We ran PBEsol on YSc2InN4 in I-4m2, #119 (-1% uniaxial deformation along [110]) (remark: without LO-TO splitting) and found that its top zone-centre optical mode is 501 cm⁻¹. When Ga3AlN4 in P3m1, #156 (+0.8% uniaxial deformation along [0001]) is calculated with GFN1-xTB (tight binding), the ΔE vs. the undeformed cell is 0.451 meV/atom and the uniaxial stress (tension positive) is 1.388 GPa. We ran HSE06@PBE on WMo3Te8 in Pmm2, #25 (+1% uniaxial deformation along [001]) and found that its calculated minimum direct band gap is 1.259 eV. We ran PBEsol on AuBiTe2 in R3m, #160 and found that its average volume per atom is 28 Å^3/atom. When LuScTa2O8 in P2, #3 (-1.5% equibiaxial strain in (001)) is calculated with PBE, the ΔE vs. the undeformed cell is 4.814 meV/atom and the ⟨σ_∥⟩ (tension positive) is -4.331 GPa. When FeCo3 in Pmm2 (-1% biaxial strain in the (001) plane) is calculated with CHGNet 0.3.0 (machine-learned potential), the average volume per atom is 11 Å^3/atom. When Zr3Ti3Hg2 in R32, #155 is calculated with LDA, the a is 7.469 Å, the lattice parameter c is 9.177 Å, the density is 9.198 g/cm³, the mean distance to the closest neighbouring atom is 2.711 Å, the shortest Zr–X distance (X in the first shell) is 2.643 Å and the maximum distance from Zr to its first-shell neighbors is 3.275 Å. When W3Nb in Pm-3m, #221 is calculated with r2SCAN, the heat of formation is 0.5 eV per atom. When cubic rhenium trioxide (initialized in Pm-3m symmetry) is calculated with r2SCAN (remark: doubtful), the average DOS within approximately ±0.4 eV of the Fermi level is 0.211 states/eV per atom. When GaAl3As4 in P2/m, #10 is calculated with GFN1-xTB (tight binding) (remark: doubtful: it relaxed to a cell whose proportions differ from the given one's by over 8%), the average volume per atom is 17 Å^3/atom. When TiTa8AlC6 in P-6m2, #187 is calculated with LDA, the magnetization M is 0.0 μ_B/atom. When SnSrHf2O6 in P4/mmm, #123 is calculated with HSE06@PBE, the calculated band gap is 3.8 eV. We ran r2SCAN on gray tin (tin) (+0.75% equibiaxial strain in (001)) and found that its calculated band gap is 0.0 eV. Measurements on unstrained Sn (α (gray tin), Fd-3m) find a band gap of 0.0 eV (zero-gap). When Ba4Bi3 in I-43d, #220 (-0.75% equibiaxial strain in (111)) is calculated with PBEsol (remark: doubtful), the average DOS within approximately ±0.4 eV of the Fermi level is 0.613 states/eV per atom. We ran PBE on a 2D sheet of MoS2 (molybdenum(IV) sulfide) (uniaxial strain of -0.8% in the sheet plane, transverse to the shortest primitive vector) and found that its VBM depth below vacuum is 5.9 eV. When Cd6Se5Te in R3, #146 (+3% uniaxial deformation along [0001]) is calculated with bond-order (force field), the ΔE vs. the undeformed cell is 4.678 meV/atom and the uniaxial stress (tension positive) is 1.853 GPa. We ran PBE on ScFeGe in P-62m, #189 (spin-restricted) and found that its average DOS within approximately ±0.4 eV of the Fermi level is 0.837 states/eV per atom and its ΔE relative to the FM-initialized calculation is 84.96 meV per Fe atom. We ran PBEsol on Cd2SO in P4/mmm and found that its average DOS within approximately ±0.2 eV of the Fermi level is 0.016 states/eV per atom. We ran PBEsol on Sc3PO7 in R3m, #160 and found that its average volume per atom is 13 Å^3/atom. When NbS2 (niobium disulphide) in P-3m1, #164 (+2% equibiaxial strain in (0001)) is calculated with optB88-vdW, the average DOS within approximately ±0.2 eV of the Fermi level is 0.708 states/eV per atom, the mean Fermi velocity ⟨v_F⟩ is 3.909 10⁵ m/s, the ΔE vs. the undeformed cell is 9.192 meV/atom and the ⟨σ_∥⟩ (tension positive) is 3.443 GPa. When Zn2Sn2C3 in R3m, #160 is calculated with revTPSS, the calculated band gap is 0.0 eV. We ran PBEsol on InSe (indium monoselenide) in I4/mcm, #140 (cell parameters taken from InTe) and found that its mean distance to the closest neighbouring atom is 2.864 Å and its mean Se-site bond distance (CN = 2) is 2.645 Å. We ran PBE on Na2BaMgP2O8 in P-3 (-2.25% biaxial strain in the (0001) plane) and found that its ΔE vs. the undeformed cell is 8.396 meV/atom and its ⟨σ_∥⟩ (tension positive) is -4.685 GPa. When BaCrSb2 in I4/mmm is calculated with CHGNet 0.3.0 (machine-learned potential) (remark: doubtful: it relaxed to a cell whose proportions differ from the given one's by over 8%), the average volume per atom is 30 Å^3/atom.